Calculated properties

Hf2ZrSnH8 (R-3m), 2 + 2 superlattice
functional: DFT (r2SCAN)
ρ_calc: 7.678 g/cc
average distance from each atom to its closest neighbor: 2.038 Å
unit cell dimension a: 3.295 Å
c: 79.36 Å
mean separation ⟨d⟩ between zirconium and its 8 closest neighbors: 2.080 Å
mean separation ⟨d⟩ between tin and its 8 closest neighbors: 2.751 Å

SnSe2, sheet, two layers, parallel, Se over a deeper Se
functional: HSE06@PBE
theoretical min. direct gap: 1.663 eV

Ag₂Na₂TeSe (P4/nmm, #129), m/n superlattice, m = 2, n = 2
functional: DFT-PBEsol
elastic tensor component C44: 13.25 GPa

Ba-Sr-Bi compound Ba₃SrBi₂ (Immm, #71)
functional: MACE-MPA-0 (machine-learned potential)
formation energy from the elements: -0.78 eV/atom